DFT results

Within ωB97X-D3(BJ), gaseous Zn(NiPr2) (name: (diisopropylamido)zinc) is found to have a R_Zn–N of 1.866 Å.